Compound; Case; Method; Remark; Result
β-Si3N4(0001) (NH2: 6.0 nm⁻², NH: 6.0 nm⁻²); band of the antisymmetric N-H stretch of weakly hydrogen-bonded NH2 bonded to Si (one mode per cell) at the reacting site after the step N-H* + Hf(NMe2)4 → N-Hf(NMe2)3* + HNMe2, cell covering 1.5 square nanometres; r2SCAN+rVV10; "not checked against measurements; the product may have lower forms"; surface-normal component of the infrared intensity per cell 0.6 km/mol
amorphous SiO2 with a surface OH density of 4.1 nm⁻²; "band of the twist of CH2 bonded to C and Si (mixed with the rock of CH3 bonded to C; one mode per cell) at the reacting site before the step O-H* + O-Si(nPr)Cl2* → (O)2Si(nPr)Cl* + HCl (earlier: Si(nPr)Cl3 binds at O-H and loses Cl as HCl), cell covering 1.5 square nanometres"; DFT (PBEsol); "not checked against measurements; one small patch, and a learned potential made the glass; rough, from few k-points"; IIR per cell (in-plane, x + y) 0.9 km/mol
(0001)-oriented α-Al2O3 with a hydroxylated surface (15.3 bridging OH sites/nm²); "band of the antisymmetric Al-O stretch of O bonded to two Al and Hf (mixed with the skeletal bend at Al bonded to six O; antisymmetric Al-O stretch of OH bonded to two Al; one mode per cell) at the reacting site after the step O-H* + Hf(OMe)4 → O-Hf(OMe)3* + MeOH, cell covering 1.4 square nanometres"; r2SCAN+rVV10; "not checked against measurements; the product may have lower forms; less sure, as it couples to atoms that were held"; surface-normal component of the infrared intensity per cell 50 km/mol
pristine Ir(111); "band of the Si-H stretch of SiH2 bonded to three Ir (the higher in wavenumber of 2 such; one mode per cell) at the reacting site before the step SiH3* → SiH2* + H* (earlier: SiH4 dissociates at its bond to H), cell covering 1.0 square nanometres"; r2SCAN+rVV10; "not checked against measurements; one H had left the Si atom beforehand, which the equation doesn't show"; surface-normal component of the infrared intensity per cell 26 km/mol